Calculations on a neutral Cd interstitial in Cd1 Mg2 O6 Zn3 (space group Pm, no. 6) (24-atom cell, from the pure elements) with r2SCAN+D3(BJ)-ATM yield a formation energy of 3.54 eV.
Calculations on a neutral Cd vacancy in Cd1 Hg1 S4 Zn2 (space group P-42m, no. 111) (32-atom cell, from the pure elements) with PBEsol yield a formation energy of 3.50 eV.
With r2SCAN, we obtain for a neutral Se vacancy (next to 1 Ag, 2 Na and 3 Y) in Ag1 Na1 Se4 Y2 (space group P2/m, no. 10) (32-atom cell, from the pure elements) a formation energy of 3.49 eV.
With r2SCAN, we obtain for a neutral Hf interstitial in Hf1 Ni2 Si3 (space group C2/m, no. 12) (48-atom cell, from the pure elements) a formation energy of 3.67 eV.
Calculations on a neutral Hf vacancy (site 2 of 2) in Hf3TiSe8 (space group P-3m1) (36-atom cell, from the pure elements) with r2SCAN+D3(BJ)+SOC (remark: doubtful: it includes the strain energy of another functional's geometry) yield a formation energy of 8.07 eV.
With PET-OMat-S (machine-learned potential), we obtain for a neutral Mg vacancy in Mg2 Ni3 Si1 (space group R-3m, no. 166) (24-atom cell, from the pure elements) a formation energy of 1.90 eV.
With PET-OMat-S (machine-learned potential), we obtain for a neutral Pt vacancy (site 1 of 4) in Ca2 P3 Pt7 Sc1 (space group I-4m2, no. 119) (26-atom cell, from the pure elements) a formation energy of 2.14 eV.
With SOGGA, we obtain for a neutral Se interstitial in Ge7 Se7 Sn1 Te1 (space group Pmm2, no. 25) (32-atom cell, from the pure elements) (remark: doubtful: it includes the strain energy of another functional's geometry) a formation energy of 1.24 eV.
With LDA, we obtain for a neutral Ca vacancy in Ca2 Rh1 Zn3 (space group R-3m, no. 166) (24-atom cell, from the pure elements) a formation energy of 1.95 eV.
Calculations on a neutral Mn vacancy in Mn1 Te4 Ti1 (space group P-3m1, no. 164) (24-atom cell, from the pure elements) with HSE06 (remark: doubtful: it includes the strain energy of another functional's geometry) yield a formation energy of 2.80 eV.
Calculations on neutral antisite Ti on the Zn sublattice (next to 1 Ti, 6 Zn and 7 Zr) in Ti1 Zn6 Zr5 (space group Cmmm, no. 65) (36-atom cell, from the pure elements) with r2SCAN+rVV10 yield a formation energy of 1.30 eV.
With HSE06, we obtain for a neutral O vacancy (site 3 of 3) in Ge2 Mn1 O7 Sr2 (space group P-42_1m, no. 113) (48-atom cell, from the pure elements) a formation energy of 3.60 eV.
With SevenNet-0 (machine-learned potential), we obtain for a neutral Ta vacancy (site 1 of 3) in C6 Hf1 Ta5 (space group P4/mmm, no. 123) (48-atom cell, from the pure elements) a formation energy of 3.15 eV.
With HSE06, we obtain for neutral antisite Sc on the In sublattice in Co2 In1 Sc1 (space group P4/mmm, no. 123) (32-atom cell, from the pure elements) (remark: doubtful: it includes the strain energy of another functional's geometry) a formation energy of -0.80 eV.
With OFR2, we obtain for the neutral Au interstitial in trigonal BaSi2 (space group P-3m1, no. 164) (27-atom cell, Ba-rich) (remark: doubtful: it includes the strain energy of another functional's geometry) a formation energy of 1.25 eV.
With r2SCAN, we obtain for a neutral Sb interstitial in In4PSb3 (space group R3m) (32-atom cell, from the pure elements) (remark: doubtful: a label or description may not fit the structure that was computed) a formation energy of 2.28 eV.
Calculations on a neutral Sn vacancy in Ni2 Sn1 Y5 (space group Fmmm, no. 69) (32-atom cell, from the pure elements) with MACE-MPA-0 (machine-learned potential) yield a formation energy of 2.95 eV.
Calculations on a neutral Ge-on-Si antisite in LaRu2GeSi (space group I4mm) (25-atom cell, from the pure elements) with HSE06 (remark: doubtful: it includes the strain energy of another functional's geometry) yield a formation energy of 0.53 eV.
Calculations on a neutral C vacancy in C1 Sb2 Sc2 Y2 (space group I4/mmm, no. 139) (35-atom cell, from the pure elements) with PBEsol yield a formation energy of 1.60 eV.
With r2SCAN, we obtain for a neutral Cl interstitial in La4CoCl5 (space group C2/m) (30-atom cell, from the pure elements) a formation energy of -3.10 eV.
With HSE06, we obtain for a neutral Y-on-Mg antisite in Mg2YAg (space group Cmcm) (32-atom cell, from the pure elements) (remark: doubtful: it includes the strain energy of another functional's geometry) a formation energy of 0.67 eV.
Calculations on a neutral Bi vacancy in Bi1 La3 Sn4 (space group I4/mcm, no. 140) (32-atom cell, from the pure elements) with HSE06 (remark: doubtful: it includes the strain energy of another functional's geometry) yield a formation energy of 1.72 eV.
With SevenNet-0 (machine-learned potential), we obtain for a neutral Zr vacancy in ZrMoSeTe3 (space group P3m1) (24-atom cell, from the pure elements) (remark: doubtful: it includes the strain energy of another functional's geometry) a formation energy of 3.45 eV.
Calculations on a neutral Se vacancy in S2 Sc3 Se1 (space group Immm, no. 71) (30-atom cell, from the pure elements) with PBEsol yield a formation energy of 3.31 eV.
Calculations on a neutral Te interstitial in Hg4 Se1 Te4 Zn1 (space group I-4, no. 82) (30-atom cell, from the pure elements) with r2SCAN yield a formation energy of 1.61 eV.
Calculations on the neutral He interstitial in Bi2 Cu1 Pd9 (space group P4/mmm, no. 123) (24-atom cell, from the pure elements) with r2SCAN yield a formation energy of 3.14 eV.
With vdW-DF-cx, we obtain for a neutral Bi vacancy in Ba5BiAs2 (space group I4/mcm) (32-atom cell, from the pure elements) (remark: doubtful: it includes the strain energy of another functional's geometry) a formation energy of 4.81 eV.
Calculations on a neutral Sc vacancy in Ir1 Ni3 Sc2 (space group R-3m, no. 166) (24-atom cell, from the pure elements) with PBEsol yield a formation energy of 2.72 eV.
Calculations on a neutral Zr vacancy (site 1 of 2) in In1 S4 Zr2 (space group P2/m, no. 10) (28-atom cell, from the pure elements) with PBEsol yield a formation energy of 4.39 eV.
Calculations on a neutral Ni vacancy (next to 2 Mo and 10 Ni) in Mo1 Ni8 (space group I4/mmm, no. 139) (27-atom cell, Mo-rich) with r2SCAN yield a formation energy of 1.56 eV.
Calculations on neutral antisite Ge on the Pd sublattice (site 3 of 3) in Cu1 Ge3 Pd4 Sr2 (space group P-4m2, no. 115) (30-atom cell, from the pure elements) with PBEsol (remark: doubtful: it relaxed to a cell whose proportions differ from the given one's by over 8%) yield a formation energy of 0.24 eV.
With r2SCAN, we obtain for a neutral Cu interstitial in ZnSnO3 (space group R32) (40-atom cell, from the pure elements) a formation energy of 3.43 eV.